compound  space group  method  result
InCu₄Gd  F-43m  r2SCAN  EFG asymmetry (In) 0.29; magnitude of CQ(In) 2.14 MHz; highest-frequency In NQR line 0.355 MHz
U₃SrK₄O₁₂  Im-3m  r2SCAN  EFG asymmetry (U) 0.00